Calculated properties

| compound | case | method | remark | ¹¹⁵In quadrupolar coupling constant C_Q [MHz] |
|---|---|---|---|---|
| InGaZnO4 (amorphous) | In atom (bonded to 6 O; 2.92 Å from the defect) at interstitial H (charge +1; as a hydroxyl; nearest metals Ga at 2.5 Å, Zn at 2.5 Å, Zn at 2.7 Å, Ga at 2.7 Å and Ga at 2.8 Å) | HSE06 on r2SCAN geometries | such values missed their lab check, which had only other elements; a learned potential made the glass; includes a lasting rearrangement of the glass | 220 |